Computed values

With DFT-LDA, we obtain for ScIn2AlO6 (R3, no. 146) (remark: doubtful: it includes the strain energy of another functional's geometry) a ΔEf of -2.73 eV per atom.

With WC, we obtain for Mg2Zn5CdO8 (Pm) a ΔEf of -1.76 eV per atom.